When LaScBi2Al4O12 (P-42m, tetragonal) is calculated with LAK (remark: doubtful: it includes the strain energy of another functional's geometry), the energy of mixing from LaBiAl2O6 and ScBiAl2O6 in the P42/mcm structure is -0.073 meV/atom.